r²SCAN predicts that Ba<sub>2</sub>Ag<sub>4</sub>ZnGa<sub>3</sub> (P-4m2) has an interband ε2 (0.5 eV) of 63, an interband ε2 (0.75 eV) of 42, an interband ε2 (1 eV) of 35, an interband ε2 (1.25 eV) of 29, an interband ε2 (1.5 eV) of 29 and an interband ε2 (2 eV) of 15. r²SCAN+rVV10 gives Ba2SnGeTe5 (Cmc21) a states at the Fermi level of 0.18 per eV per atom. r²SCAN gives Ba<sub>2</sub>AgGa<sub>4</sub>Sn<sub>3</sub> (P-4m2) a plasma frequency of 3.56 eV, a rms Fermi velocity of 5.36 ×10⁵ m/s, a resistivity times mean free path of 25.1 ×10⁻¹⁶ Ω m², a lowest plasma frequency of 1.59 eV, a highest plasma frequency of 4.21 eV and a resistivity times mean free path along best axis of 19.1 ×10⁻¹⁶ Ω m². r²SCAN + SOC predicts that Li2Tl3InBr6 (C2/m) has a valence spin splitting of 0.00 meV, a valence spin splitting coefficient α of 0.00 eV Å, a conduction spin splitting of 0.00 meV and a conduction spin splitting coefficient α of 0.00 eV Å. r²SCAN gives Ag(BF<sub>4</sub>)<sub>3</sub> (R3c) an electron mass (in the ab plane) of 9.7 m_e and an electron mass (along c) of 7.0 m_e. r²SCAN predicts that SrCuAgSn<sub>2</sub> (I-4m2) has an electrons per atom (filled shells, Sn 5p) of 3.4 and a band centre from the Fermi level (filled shells, Sn 5p) of -2.50 eV. r²SCAN predicts that ordered LaGa<sub>0.5</sub>Al<sub>0.5</sub> (Amm2) has a unscreened plasma energy of free electrons of 2.48 eV, a least unscreened plasma energy over polarisations of 2.10 eV, a lowest plasmon of 12.04 eV, a sunlight absorbed by an opaque piece of 46 %, a daylight through a 10 nm film of 20 % and a width of hyperbolic range of 0.00 eV. r²SCAN gives Am<sub>2</sub>Zr<sub>7</sub>O<sub>16</sub> (R-3) an electron mass (in the ab plane) of 0.86 m_e and an electron mass (along c) of 14 m_e. r²SCAN predicts that ScMo<sub>3</sub>B<sub>4</sub> (Amm2) has a field gradient Vzz (Sc) of 0.99 ×10²¹ V/m², a field gradient's asymmetry (Sc) of 0.20, a quadrupole coupling size (Sc) of 5.27 MHz and a highest NQR line (Sc) of 1.13 MHz. r²SCAN gives Ca4AsNSe (I4mm, tetragonal) a quadrupole coupling size (N) of 1.01 MHz, a highest NQR line (N) of 0.754 MHz, a field gradient Vzz (Se) of -5.71 ×10²¹ V/m² and a field gradient's asymmetry (Se) of 0.00. r²SCAN gives AgZn6Ga8 (R-3) an electrons per atom (filled shells, Ga 4p) of 2.4 and a band centre from the Fermi level (filled shells, Ga 4p) of -3.77 eV. r²SCAN gives Sc<sub>5</sub>Ga (Cmmm) a states at the Fermi level of 0.55 per eV per atom.